DFT results

At the PBEsol level, CaNb2S6 in C2/m, monoclinic shows a polycrystalline transverse sound velocity of 2.232 km/s and an elastic-constant Debye temperature TD of 259.6 K.

According to r2SCAN, Na2NbS4V in P-6m2, hexagonal has a bulk modulus K of 82 GPa.

According to r2SCAN, tetragonal CuO2Sr has a volume of 13.2 A^3/atom.

At the MS-PBEl level, MoPt2 in Immm, orthorhombic (-2% biaxial strain in the (010) plane) shows a density of states within about 0.2 eV of the Fermi energy of 0.564 states/eV per atom, an average Fermi velocity of 5.793 10⁵ m/s, an energy difference ΔE with respect to the unstrained lattice of 19.30 meV per atom and an average in-plane normal stress (+ tensile, − compressive) of -10.71 GPa.

According to PBEsol+DMFT, AlFe2Ti in P4/mmm, tetragonal has a maximum dynamically screened moment of a d shell in the paramagnetic state of 0.351 μB, a highest instantaneous on-site magnetic moment of the d electrons of 1.692 μB and a mass enhancement factor of 1.450.

At the vdW-DF level, Au5AgSb in P4/mmm (-4.5% biaxial strain in the (100) plane, other dimensions held) shows a density of states within about 0.2 eV of the Fermi energy of 0.374 states/eV per atom, an energy difference ΔE with respect to the unstrained lattice of 61.47 meV per atom and an average in-plane normal stress (+ tensile, − compressive) of -11.58 GPa.

According to PBEsol, Cd4SeTe4Zn in I-4m2, tetragonal (remark: without LO-TO splitting) has a maximum zone-center phonon frequency (no LO-TO splitting) of 184 cm-1.

According to PET-OMAD-S (machine-learned potential), Al5As2BNP3 in Pm, monoclinic has a GH of 47.67 GPa, an E_VRH of 121.9 GPa, a polycrystalline Poisson's ratio ν (Hill average) of 0.278, a vL (polycrystal) of 6.988 km/s, a polycrystalline transverse sound velocity of 3.874 km/s and an elastic-constant Debye temperature TD of 494.5 K.